Computed values

When the band of the symmetric Si-O stretch of O bonded to two Si (mixed with the rock of CH3 bonded to Si; motion of the slab's own bonds; 2 modes per cell) at the reacting site after the step O-H* + O-SiMe2(NMe2)* → (O)2SiMe2* + HNMe2 (earlier: SiMe2(NMe2)2 binds at O-H and loses NMe2 as HNMe2) on amorphous SiO₂ with 4.1 OH/nm² (1.5 nm² cell) is calculated with PBEsol (remark: not checked against measurements; one small patch, and a learned potential made the glass; the product may have lower forms; less sure, as it couples to atoms that were held), the IR band intensity per simulation cell (electric field along the surface normal) is 20 km/mol.